Computed values

crystal, symmetry, case, method, calculated smallest direct gap [eV]
Y3Ta2N5O2, I4/mmm, at 15 GPa, HSE06, 1.310